DFT results

With rev-vdW-DF2, we obtain for CFO on O-precovered Ru(0001) (9.8 O/nm²) (slab cell with a surface area of 1.02 nm²) a q_ads (Bader) of -0.43 e, an adsorption-induced work function change of 0.15 eV and a top harmonic vibrational frequency of the adsorbed species of 1341 cm^-1.
With rev-vdW-DF2, we obtain for Mo(C6H6)(CO)3 on CO-precovered Mo(110) (9.1 CO/nm²) (slab cell with a surface area of 1.75 nm²) a q_ads (Bader) of -2.07 e, an adsorption-induced work function change of -1.03 eV and a top harmonic vibrational frequency of the adsorbed species of 3128 cm^-1.
Calculations on ScCp2Cl adsorbed on Al/Sc-terminated Al3Sc(111) precovered with 10.3 H per nm² (2.03 nm² cell) with rev-vdW-DF2 yield a q_ads (Bader) of -0.09 e, an adsorption-induced work function change of -0.22 eV and a top harmonic vibrational frequency of the adsorbed species of 3152 cm^-1.
Calculations on adsorbed CH3O on Rh(111) bearing 1.3 preadsorbed 1,1,1,5,5,5-hexafluoroacetylacetonate (hfac) groups per nm² (1.57 nm² cell, hfac: hexafluoroacetylacetonate) with rev-vdW-DF2 yield a q_ads (Bader) of -0.36 e, an adsorption-induced work function change of -0.28 eV and a top harmonic vibrational frequency of the adsorbed species of 3038 cm^-1.
With r2SCAN+rVV10, we obtain for CH4 on the bare Si(111) (2×2) adatom–rest-atom surface (molecularly adsorbed at 0.65 per nm²) an adsorbate net charge from Bader analysis of -0.02 e and an adsorption-induced vacuum level shift of -0.04 eV.
With rev-vdW-DF2, we obtain for atomic N adsorbed on Ru/Si-terminated CsCl-type RuSi(110) precovered with 14.4 Si per nm² (slab cell with a surface area of 0.97 nm²) (remark: the surface itself rearranges) a q_ads (Bader) of -2.23 e, an adsorption-induced work function change of 0.08 eV and a top harmonic vibrational frequency of the adsorbed species of 664 cm^-1.
With r2SCAN+rVV10, we obtain for BCl3 adsorption on SH- and H-covered Ge(100)-2×1, one SH and one H per dimer, all SH on the same side of the row (molecularly adsorbed at 0.78 per nm²) an adsorbate net charge from Bader analysis of -0.20 e and an adsorption-induced vacuum level shift of 0.29 eV.
With rev-vdW-DF2, we obtain for atomic Cl adsorbed on Si-terminated tetragonal MoSi2(112) precovered with 14.5 F per nm² (1.24 nm² cell) (remark: the surface itself rearranges; the layer rearranges into a higher form than its reference, and a lower one may exist; the layer has a lower arrangement that the search missed; may include a further rebuilding of the surface) a q_ads (Bader) of -0.65 e, an adsorption-induced work function change of -0.28 eV and a top harmonic vibrational frequency of the adsorbed species of 353 cm^-1.